Calculated properties

r2SCAN meta-GGA run on MgLu₂TiO₆ in R3̄, rhombohedral finished: cell volume per atom = 11.4 Å³ per atom
r2SCAN meta-GGA run on Ta₂Fe₃Ga in P6₃/mmc, hexagonal finished: cell volume per atom = 13.6 Å³ per atom
PET-OMat-S (machine-learned potential) run on W₃Fe₄Ga in Pmmm, orthorhombic finished: cell volume per atom = 13.2 Å³ per atom
MACE-MPA-0 (machine-learned potential) run on Ir₂CoNi in I4̄m2, tetragonal finished: cell volume per atom = 12.8 Å³ per atom